DFT (r2SCAN) predicts that a neutral As-on-P antisite in Ni2PAs [C2/m] (32-atom cell, from the pure elements) (remark: doubtful: it includes the strain energy of another functional's geometry) has an energy of formation of 0.40 eV.
DFT (LDA) gives a neutral Oᵢ center in cubic La₂O₃ (40-atom cell, La-rich) (remark: doubtful: it includes the strain energy of another functional's geometry) an energy of formation of 5.84 eV.
DFT-PBE gives GeSiN₂S [Cm] a S–neighbour distance averaged over the 2 closest atoms of 2.187 Å.
DFT (LDA) predicts that the (0001) surface of Fe3Ge [P63/mmc] (6.1 Å film) has a WF of 5.14 eV.